Calculations on Rb2TiO3 (Cmce) with r2SCAN yield an average volume per atom of 20 Å³/atom.
With r2SCAN, against HSE06's band edges, we obtain for an Ag interstitial defect in monoclinic Zn2HfO4 (C2/m, #12) a donor level below the CBM of 0.37 eV, an acceptor ionization energy of 4.18 eV and an energy separation between the deepest defect level and the nearest band edge of 0.96 eV.
With r2SCAN+rVV10, we obtain for monoclinic Y3SbTe2 (C2/m, #12) a theoretical density of 6.10 g/cc, an energy above the convex hull of competing phases of 5 meV per atom, a cohesive energy per atom of 5.01 eV per atom and an electronic DOS g(EF) of 0.45 per eV per atom.
Calculations on the o-Ni4B3(3 1 1) surface (spin-unpolarized) with PBEsol yield an electron work function of 5.1 eV.
With r2SCAN+rVV10, we obtain for hexagonal NaNi2In9 (P6/mmm, #191) a B0 of 55 GPa.
With r2SCAN, we obtain for monoclinic KNaTiO3 (C2/c, #15) a magnetization M of 0.0 μB per atom.
With r2SCAN+rVV10, we obtain for a neutral missing Ge atom in monoclinic CdGeI4 (C2/m, #12) a ΔM_tot per vacancy of 1.23 μB.
Calculations on polar orthorhombic HfO2 (Pca2_1, #29) with G0W0 with the Bethe-Salpeter equation (from r2SCAN) yield a G0W0-BSE energy of the first direct exciton of 6.08 eV and a theoretical excitonic binding energy entering the optical bandgap of 0.71 eV.